First-principles data

Calculations on RaLi4Sb2 (#166) (+1% biaxial strain parallel to (0001), zero out-of-plane strain) with HSEsol yield a calculated smallest valence-to-conduction band gap at the same k-point of 1.596 eV, an E(ε) − E(0) of 1.328 meV atom⁻¹ and a mean in-plane normal stress in the tension-positive convention of 0.825 GPa.
With LAK, we obtain for GeSi5 (#119) (uniaxial [110] strain of -3%) a calculated smallest valence-to-conduction band gap at the same k-point of 1.056 eV.
Calculations on NaScPb2O6 (R3) (-0.5% biaxial strain in the (10-10) plane) with HSE06 yield a calculated smallest valence-to-conduction band gap at the same k-point of 2.074 eV.
With r²SCAN, we obtain for AuAlSe2 (I-42d) a calculated smallest valence-to-conduction band gap at the same k-point of 0.617 eV.
Calculations on AlCs2Cl5 (#107) with DD-r2SCANH yield a calculated smallest valence-to-conduction band gap at the same k-point of 7.867 eV.
Calculations on Zn2HgMg2Te5 (#160) with DD-r2SCANH yield a calculated smallest valence-to-conduction band gap at the same k-point of 1.746 eV.
With r²SCAN, we obtain for KRbH2F4 (I422) (at 4 GPa) a calculated smallest valence-to-conduction band gap at the same k-point of 8.246 eV.
Calculations on BiTeF (P63mc) (+2% biaxial strain in the (0001) plane) with HSE06 yield a calculated smallest valence-to-conduction band gap at the same k-point of 1.913 eV, an E(ε) − E(0) of 5.496 meV atom⁻¹ and a mean in-plane normal stress in the tension-positive convention of 1.492 GPa.